DFT results

Formula, Space group, Method, Modulus of rigidity [GPa], Modulus of elasticity in tension [GPa]
pyrochlore Ca2Ta2O7, -, DFT (r2SCAN), 108, 266
NaSrSb, P-62m, r²SCAN+rVV10, 25, 59